Computed values

Q: What does PBEsol + defect scattering theory give for a Si-on-W antisite defect (SiW) in WSi2 in I4/mmm (remark: not checked against measurements; only the initial slope, as a whole at.% may add far less; may not be converged with the cell's size)?
A: The direction-averaged residual resistivity per atomic percent in the dilute limit is 206 μΩ cm per at.%.

Q: What does rev-vdW-DF2 give for a parallel bilayer of ZrS2 on GaSe in AbbA BcA stacking (sites lettered from the bottom, anions in capitals, strained to a common lattice) (remark: not checked against measurements)?
A: The energy of the valence band top measured from the vacuum level above is -6.046 eV and the E_CBM − E_vac (top side) is -5.426 eV.

Task: estimate the DFT-HSE06 result for interstitial Mo in monoclinic HfO2 in P21/c (net spin 1 μB at charge +1 and 0 μB at charge 0) (remark: the spin is unsure; such values missed their lab check).
Answer: reorganisation energy λ for q = +1, starting at the q = 0 equilibrium geometry 0.84 eV, HR factor, q = +1, starting at the q = 0 geometry 24, effective phonon energy at charge +1, +1/0 configuration coordinate 27 meV, reorganisation energy λ for q = 0, starting at the q = +1 equilibrium geometry 0.79 eV, HR factor, q = 0, starting at the q = +1 geometry 23 and effective phonon energy at charge 0, +1/0 configuration coordinate 26 meV

Task: estimate the r2SCAN+rVV10 result for a C atom (in a molecule with no bond to the surface; bonded to H, O and C) of intact adsorbed benzaldehyde on amorphous SiO2 bearing 4.1 silicon-bound CH3 groups per square nanometer (surface concentration Γ = 0.69 nm⁻²) (remark: one small patch, and a learned potential made the glass; at best metastable, as a reacted form is lower).
Answer: bonded C–H distance 1.11 Å, bonded C–O distance 1.21 Å, d_C-C 1.47 Å and Δz above the uppermost heavy atom of the adsorbate-free surface -2.3 Å

Task: estimate the RPBE ΔSCF on r2SCAN+rVV10 geometries result for an O atom (bonded to C and Ti, and to Ru of the surface) of intact adsorbed Ti(OMe)4 on bare, unpassivated (110) RuAl (surface concentration Γ = 1.00 nm⁻²) (remark: its lab check passed, but had no case like this).
Answer: O 1s binding energy (referenced to the Fermi level, calibrated to one measured line) 531.12 eV

Q: What does ωB97M-V//ωB97X-D3(BJ) give for gaseous Mn(MeCp)(CO)3⁻ (anion of: tricarbonyl(methylcyclopentadienyl)manganese) (remark: a structure keeps a stray imaginary mode; the ion is at best metastable)?
A: The ground-state multiplicity is 2.

Task: estimate the DFT-r2SCAN result for interstitial H in amorphous In-Ga-Zn oxide (In:Ga:Zn = 3:2:1) (174-atom sample no. 1) (remark: a learned potential made the glass; not checked against measurements).
Answer: mean relative energy of all O-site configurations vs. the lowest-energy structure found, charge +1 0.81 eV and standard deviation of the O-site energies, all sites, +1 charge state 0.41 eV

Task: estimate the transition-state theory on ωB97M-V//r2SCAN+rVV10 result for HfCl4 adsorbed on a full inhibitor layer of butylphosphonic acid (bound by BuPO3H2 + OH* → PC4H10O3* + H2O; 3.4 per nm²) on a-TiO2 with a surface OH coverage of 4.1 per nm² (1.46 nm² surface unit cell, gas-phase pressure of 10 Pa) (remark: not checked against measurements; one patch of a glass that a learned potential made; with estimated vibrations).
Answer: log10 θ_mol,eq (fractional, non-reactive) at 250 °C 0.0

Task: estimate the r2SCAN+rVV10 result for wz-GaN:Mg,Zr with 16.7% Mg and 16.7% Zr as percentages of all cation sites (0 GPa, Ga32Mg8Zr8N48 quasirandom supercell, single configuration).
Answer: average Born dynamical charge of N transverse to the c axis -2.76 e and Z*_33(N), mean, with axis 3 along c -2.92 e

Task: estimate the HSE06 ΔSCF on r2SCAN+rVV10 geometries result for a Ru atom (in C12H15Ru; bonded to H and 7 C, and to Si of the surface) of reacted (benzene)(1,3-cyclohexadiene)ruthenium (turned into C12H15Ru (with H from the slab, on Si)) on Si0.5Ge0.5(100)(2×1) surface with one hydrogen atom bonded to each end of every dimer (surface concentration Γ = 0.82 nm⁻²) (remark: its lab check passed, but had no case like this; one random arrangement of the alloy; its calibration, in a metal, may not carry over; other products may be lower; less sure for a transition metal in a compound).
Answer: binding energy E_b of the ruthenium 3d5/2 level with respect to the vacuum level of the surface without adsorbates (calibrated to one measured line) 284.59 eV

Task: estimate the r2SCAN+rVV10 result for monoclinic (P21/c) Hf0.5Zr0.5O2 with Ca on 6.25% of the cation sites and compensating vacancies on 3.12% of the O sites (clamped to the polar phase's (111) plane at 0% biaxial strain, in its own lowest orientation, one quasi-random Hf15Zr15Ca2O62 cell) (remark: the monoclinic phase is strongly distorted).
Answer: effective coordination number of Ca 5.8, mean bond length around Ca 2.303 Å, effective coordination number of Hf 6.1, mean bond length around Hf 2.110 Å, effective coordination number of Zr 6.1 and mean bond length around Zr 2.128 Å

Q: What does binary-encounter-Bethe (BEB) theory on Hartree-Fock orbitals with an ωB97M-V threshold give for gaseous Si(SiMe3)Cl3 (name: trichloro(trimethylsilyl)silane) (remark: not checked against measurements)?
A: The total ionisation cross section σ_ion for 70 eV electrons is 23.1 Å², the total ionisation cross section σ_ion for 100 eV electrons is 22.2 Å², the total ionisation cross section σ_ion for 200 eV electrons is 17.2 Å², the total ionisation cross section σ_ion for 500 eV electrons is 9.88 Å² and the total ionisation cross section σ_ion for 1000 eV electrons is 5.92 Å².